DFT results

HISS gives β-ZrSi(100) (7.5 Å slab) (remark: doubtful: it includes the strain energy of another functional's geometry) a surface energy of 2.59 J/m2.
r2SCAN gives the (110) surface of TaNi2Al3 (P4/mmm) (6.1 Å film) a surface energy of 2.03 J/m2.
PBEsol gives substitutional Fe on the Mo site (Fe_{Mo}) in trigonal MoCu2Al6 (P-3m1) (1/4 substitution) a substitution energy of -0.68 eV.
r²SCAN+SOC predicts that orthorhombic ScZr4In (Cmmm) (remark: doubtful: it includes the strain energy of another functional's geometry) has an energy of formation of -0.20 eV/atom.
HSE06 predicts that the (10-10) surface of TaRh3 (P63/mmc) (9.5 Å film) (remark: doubtful: it includes the strain energy of another functional's geometry) has a surface energy of 2.87 J/m2.
r²SCAN+D3(BJ) gives trigonal Ta2CSeTe (P3m1) a density of states within about 0.4 eV of the Fermi level of 0.209 states/eV per atom.
HSEsol gives AuAlS2 (R-3m) a calculated band gap of 2.37 eV.
PBEsol predicts that trigonal HfTaFe4 (P-3m1) (remark: doubtful) has a density of states within about 0.4 eV of the Fermi level of 1.188 states/eV per atom, a spin polarisation near the Fermi level of -10.46 % and a largest spin moment on one atom of 1.351 μB.
GAM gives substitutional As on the O site (As_{O}) (site 1 of 5) in triclinic CaGe2O5 (1/20 substitution) (remark: doubtful: it includes the strain energy of another functional's geometry) a substitution energy of 6.27 eV.
r2SCAN predicts that tetragonal Ag2HgBr4 (I-42m) has a lattice constant a of 6.077 Å, a lattice constant c of 12.18 Å, a density of 5.433 g/cm³, a mean distance to the nearest neighbour of 2.674 Å and a shortest distance between two atoms of 2.664 Å.
r²SCAN+SOC gives the (100) surface of BaMg2Si2 (I4/mmm) (11.5 Å film) a work function of 3.19 eV.
BEEF-vdW gives monoclinic In6GaAs2PSb4 (Cm) a calculated band gap of 0.00 eV.